First-principles data

Formula, Case, Theory, Remark, Result
gas-phase reaction Pt(dmamp)2 → Pt(dmamp) + dmamp, dmamp: 1-dimethylamino-2-methyl-2-propoxo, a collision-limit estimate on PBE0-D3(BJ), not checked against measurements, log10 of an upper bound on the high-pressure rate constant in s⁻¹ (200 °C) -31.3; log10 of an upper bound on the high-pressure rate constant in s⁻¹ (300 °C) -21.7; log10 of an upper bound on the high-pressure rate constant in s⁻¹ (400 °C) -15.0
the gas-phase reaction Si(NMe2)3(OiPr) → Si(NMe2)2(OiPr) + NMe2, -, a collision-limit estimate on ωB97M(2)//PBE0-D3(BJ), not checked against measurements, log10 of an upper bound on the high-pressure rate constant in s⁻¹ (200 °C) -26.1; log10 of an upper bound on the high-pressure rate constant in s⁻¹ (300 °C) -18.0; log10 of an upper bound on the high-pressure rate constant in s⁻¹ (400 °C) -12.3
gas-phase reaction InMe2(SiCl3) → InMe2 + SiCl3, -, a collision-limit estimate on CCSD(T)//PBE0-D3(BJ), not checked against measurements, log10 of an upper bound on the high-pressure rate constant in s⁻¹ (200 °C) -11.9; log10 of an upper bound on the high-pressure rate constant in s⁻¹ (300 °C) -6.6; log10 of an upper bound on the high-pressure rate constant in s⁻¹ (400 °C) -2.8
gas-phase reaction GeCpCl3 → GeCpCl2 + Cl, -, a collision-limit estimate on PBE0-D3(BJ), not checked against measurements, log10 of an upper bound on the high-pressure rate constant in s⁻¹ (200 °C) -23.8; log10 of an upper bound on the high-pressure rate constant in s⁻¹ (300 °C) -16.6; log10 of an upper bound on the high-pressure rate constant in s⁻¹ (400 °C) -11.5
gas-phase reaction V(tBu)Cl3 → VCl3 + tBu, -, a collision-limit estimate on CCSD(T)//PBE0-D3(BJ), not checked against measurements; the program warned about an electronic state, log10 of an upper bound on the high-pressure rate constant in s⁻¹ (200 °C) -2.3; log10 of an upper bound on the high-pressure rate constant in s⁻¹ (300 °C) 1.5; log10 of an upper bound on the high-pressure rate constant in s⁻¹ (400 °C) 4.2
the gas-phase reaction WF4(OH)2 → WF4(OH) + OH, -, a collision-limit estimate on r2SCAN-D4//PBE0-D3(BJ), not checked against measurements, log10 of an upper bound on the high-pressure rate constant in s⁻¹ (200 °C) -25.3; log10 of an upper bound on the high-pressure rate constant in s⁻¹ (300 °C) -17.7; log10 of an upper bound on the high-pressure rate constant in s⁻¹ (400 °C) -12.5
gas-phase reaction Lu(NH2)3 → Lu(NH2)2 + NH2, -, a collision-limit estimate on r2SCAN-D4//PBE0-D3(BJ), not checked against measurements, log10 of an upper bound on the high-pressure rate constant in s⁻¹ (200 °C) -23.9; log10 of an upper bound on the high-pressure rate constant in s⁻¹ (300 °C) -16.5; log10 of an upper bound on the high-pressure rate constant in s⁻¹ (400 °C) -11.3
gas-phase reaction Ta(NtBu)Cl3 → Ta(NtBu)Cl2 + Cl, -, a collision-limit estimate on ωB97M-V//PBE0-D3(BJ), not checked against measurements, log10 of an upper bound on the high-pressure rate constant in s⁻¹ (200 °C) -33.9; log10 of an upper bound on the high-pressure rate constant in s⁻¹ (300 °C) -24.8; log10 of an upper bound on the high-pressure rate constant in s⁻¹ (400 °C) -18.4
gas-phase reaction Y(iPr-amd)3 → Y(iPr-amd)2 + iPr-amd, "iPr-amd: N,N'-diisopropylacetamidinato", a collision-limit estimate on ωB97M-V//PBE0-D3(BJ), not checked against measurements; the functionals disagree widely, log10 of an upper bound on the high-pressure rate constant in s⁻¹ (200 °C) -35.2; log10 of an upper bound on the high-pressure rate constant in s⁻¹ (300 °C) -25.2; log10 of an upper bound on the high-pressure rate constant in s⁻¹ (400 °C) -18.2
gas-phase reaction SiCl3(NC4H8) → SiCl3 + NC4H8, NC4H8: pyrrolidino, a collision-limit estimate on PBE0-D3(BJ), not checked against measurements, log10 of an upper bound on the high-pressure rate constant in s⁻¹ (200 °C) -22.5; log10 of an upper bound on the high-pressure rate constant in s⁻¹ (300 °C) -15.2; log10 of an upper bound on the high-pressure rate constant in s⁻¹ (400 °C) -10.0
the gas-phase reaction InMe2(tBu) → InMe2 + tBu, -, a collision-limit estimate on PBE0-D3(BJ), not checked against measurements, log10 of an upper bound on the high-pressure rate constant in s⁻¹ (200 °C) -2.7; log10 of an upper bound on the high-pressure rate constant in s⁻¹ (300 °C) 1.1; log10 of an upper bound on the high-pressure rate constant in s⁻¹ (400 °C) 3.7
gas-phase reaction HfI(OMe)3 → HfI(OMe)2 + OMe, -, a collision-limit estimate on ωB97M(2)//PBE0-D3(BJ), not checked against measurements, log10 of an upper bound on the high-pressure rate constant in s⁻¹ (200 °C) -35.6; log10 of an upper bound on the high-pressure rate constant in s⁻¹ (300 °C) -25.9; log10 of an upper bound on the high-pressure rate constant in s⁻¹ (400 °C) -19.1
gas-phase reaction Zr(SiMe3)4 → Zr(SiMe3)3 + SiMe3, -, a collision-limit estimate on PBE0-D3(BJ), not checked against measurements, log10 of an upper bound on the high-pressure rate constant in s⁻¹ (200 °C) -6.0; log10 of an upper bound on the high-pressure rate constant in s⁻¹ (300 °C) -1.4; log10 of an upper bound on the high-pressure rate constant in s⁻¹ (400 °C) 1.8
gas-phase reaction TaCl4(NEt2) → TaCl4 + NEt2, -, a collision-limit estimate on r2SCAN-D4//PBE0-D3(BJ), not checked against measurements, log10 of an upper bound on the high-pressure rate constant in s⁻¹ (200 °C) -12.5; log10 of an upper bound on the high-pressure rate constant in s⁻¹ (300 °C) -6.8; log10 of an upper bound on the high-pressure rate constant in s⁻¹ (400 °C) -2.9
the gas-phase reaction Sc(OH)3 → Sc(OH)2 + OH, -, a collision-limit estimate on ωB97M(2)//PBE0-D3(BJ), not checked against measurements, log10 of an upper bound on the high-pressure rate constant in s⁻¹ (200 °C) -40.4; log10 of an upper bound on the high-pressure rate constant in s⁻¹ (300 °C) -30.4; log10 of an upper bound on the high-pressure rate constant in s⁻¹ (400 °C) -23.3
gas-phase reaction ScEtCl2 → ScCl2 + Et, -, a collision-limit estimate on CCSD(T)//PBE0-D3(BJ), not checked against measurements, log10 of an upper bound on the high-pressure rate constant in s⁻¹ (200 °C) -12.9; log10 of an upper bound on the high-pressure rate constant in s⁻¹ (300 °C) -7.3; log10 of an upper bound on the high-pressure rate constant in s⁻¹ (400 °C) -3.4
gas-phase reaction [InH2Cl]2 → 2 InH2Cl, -, a collision-limit estimate on ωB97M-V//PBE0-D3(BJ), not checked against measurements, log10 of an upper bound on the high-pressure rate constant in s⁻¹ (200 °C) 3.5; log10 of an upper bound on the high-pressure rate constant in s⁻¹ (300 °C) 6.0; log10 of an upper bound on the high-pressure rate constant in s⁻¹ (400 °C) 7.8
the gas-phase reaction GeCl3(OSiH3) → GeCl3 + OSiH3, -, a collision-limit estimate on ωB97M-V//PBE0-D3(BJ), not checked against measurements, log10 of an upper bound on the high-pressure rate constant in s⁻¹ (200 °C) -27.5; log10 of an upper bound on the high-pressure rate constant in s⁻¹ (300 °C) -19.5; log10 of an upper bound on the high-pressure rate constant in s⁻¹ (400 °C) -13.9
gas-phase reaction YMeCl2 → YCl2 + Me, -, a collision-limit estimate on ωB97M(2)//PBE0-D3(BJ), not checked against measurements, log10 of an upper bound on the high-pressure rate constant in s⁻¹ (200 °C) -13.3; log10 of an upper bound on the high-pressure rate constant in s⁻¹ (300 °C) -8.0; log10 of an upper bound on the high-pressure rate constant in s⁻¹ (400 °C) -4.2
gas-phase reaction Bi(OSiMe3)3 → Bi(OSiMe3)2 + OSiMe3, -, a collision-limit estimate on PBE0-D3(BJ), not checked against measurements, log10 of an upper bound on the high-pressure rate constant in s⁻¹ (200 °C) -17.0; log10 of an upper bound on the high-pressure rate constant in s⁻¹ (300 °C) -10.4; log10 of an upper bound on the high-pressure rate constant in s⁻¹ (400 °C) -5.8
gas-phase reaction TaF5(NH2Me) → TaF5 + MeNH2, -, a collision-limit estimate on PBE0-D3(BJ), not checked against measurements, log10 of an upper bound on the high-pressure rate constant in s⁻¹ (200 °C) 2.9; log10 of an upper bound on the high-pressure rate constant in s⁻¹ (300 °C) 5.5; log10 of an upper bound on the high-pressure rate constant in s⁻¹ (400 °C) 7.3
gas-phase reaction Sn(nPr)Cl3 → SnCl3 + nPr, -, a collision-limit estimate on r2SCAN-D4//PBE0-D3(BJ), not checked against measurements, log10 of an upper bound on the high-pressure rate constant in s⁻¹ (200 °C) -7.4; log10 of an upper bound on the high-pressure rate constant in s⁻¹ (300 °C) -2.6; log10 of an upper bound on the high-pressure rate constant in s⁻¹ (400 °C) 0.7
the gas-phase reaction NbBr3 → NbBr2 + Br, -, a collision-limit estimate on ωB97M(2)//PBE0-D3(BJ), not checked against measurements, log10 of an upper bound on the high-pressure rate constant in s⁻¹ (200 °C) -22.9; log10 of an upper bound on the high-pressure rate constant in s⁻¹ (300 °C) -16.1; log10 of an upper bound on the high-pressure rate constant in s⁻¹ (400 °C) -11.3
gas-phase reaction GaH3(PH3) → GaH3 + PH3, -, a collision-limit estimate on r2SCAN-D4//PBE0-D3(BJ), not checked against measurements, log10 of an upper bound on the high-pressure rate constant in s⁻¹ (200 °C) 9.9; log10 of an upper bound on the high-pressure rate constant in s⁻¹ (300 °C) 10.9; log10 of an upper bound on the high-pressure rate constant in s⁻¹ (400 °C) 11.6
gas-phase reaction Rh(hfac)(C2H4)2 → Rh(C2H4)2 + hfac, hfac: hexafluoroacetylacetonato, a collision-limit estimate on PBE0-D3(BJ), not checked against measurements, log10 of an upper bound on the high-pressure rate constant in s⁻¹ (200 °C) -21.1; log10 of an upper bound on the high-pressure rate constant in s⁻¹ (300 °C) -13.7; log10 of an upper bound on the high-pressure rate constant in s⁻¹ (400 °C) -8.4
the gas-phase reaction P(iPr)3 → P(iPr)2 + iPr, -, a collision-limit estimate on PBE0-D3(BJ), not checked against measurements, log10 of an upper bound on the high-pressure rate constant in s⁻¹ (200 °C) -7.9; log10 of an upper bound on the high-pressure rate constant in s⁻¹ (300 °C) -2.9; log10 of an upper bound on the high-pressure rate constant in s⁻¹ (400 °C) 0.5
gas-phase reaction [NbI5]2 → 2 NbI5, -, a collision-limit estimate on ωB97M(2)//PBE0-D3(BJ), not checked against measurements, log10 of an upper bound on the high-pressure rate constant in s⁻¹ (200 °C) 10.6; log10 of an upper bound on the high-pressure rate constant in s⁻¹ (300 °C) 12.4
gas-phase reaction MoCl4(NCMe)2 → MoCl3(NCMe)2 + Cl, NCMe: acetonitrile, a collision-limit estimate on ωB97M-V//PBE0-D3(BJ), not checked against measurements; a ground state's spin is unsure, log10 of an upper bound on the high-pressure rate constant in s⁻¹ (200 °C) -12.9; log10 of an upper bound on the high-pressure rate constant in s⁻¹ (300 °C) -7.8; log10 of an upper bound on the high-pressure rate constant in s⁻¹ (400 °C) -4.1
gas-phase reaction RuH2(CO)4 → RuH2(CO)3 + CO, -, a collision-limit estimate on ωB97M(2)//PBE0-D3(BJ), not checked against measurements, log10 of an upper bound on the high-pressure rate constant in s⁻¹ (200 °C) 0.3; log10 of an upper bound on the high-pressure rate constant in s⁻¹ (300 °C) 3.5; log10 of an upper bound on the high-pressure rate constant in s⁻¹ (400 °C) 5.7
the gas-phase reaction Hf(OH)3 → Hf(OH)2 + OH, -, a collision-limit estimate on ωB97M-V//PBE0-D3(BJ), not checked against measurements, log10 of an upper bound on the high-pressure rate constant in s⁻¹ (200 °C) -39.7; log10 of an upper bound on the high-pressure rate constant in s⁻¹ (300 °C) -30.0; log10 of an upper bound on the high-pressure rate constant in s⁻¹ (400 °C) -23.1
the gas-phase reaction Ba(guan)2 → Ba(guan) + guan, "guan: N,N'-diisopropyl-2-dimethylamidoguanidinato", a collision-limit estimate on ωB97M(2)//PBE0-D3(BJ), not checked against measurements, log10 of an upper bound on the high-pressure rate constant in s⁻¹ (200 °C) -21.1; log10 of an upper bound on the high-pressure rate constant in s⁻¹ (300 °C) -13.7; log10 of an upper bound on the high-pressure rate constant in s⁻¹ (400 °C) -8.6
gas-phase reaction SbMe2(OEt) → SbMe2 + OEt, -, a collision-limit estimate on ωB97M-V//PBE0-D3(BJ), not checked against measurements, log10 of an upper bound on the high-pressure rate constant in s⁻¹ (200 °C) -12.1; log10 of an upper bound on the high-pressure rate constant in s⁻¹ (300 °C) -6.6; log10 of an upper bound on the high-pressure rate constant in s⁻¹ (400 °C) -2.7